Co<sub>2</sub>NaP<sub>2</sub> (I4/mmm, #139)
functional: DFT (r2SCAN)
formation energy: -0.5 eV/atom

HfSb<sub>2</sub> (I4/mcm, #140)
functional: DFT (r2SCAN)
formation energy: -0.5 eV/atom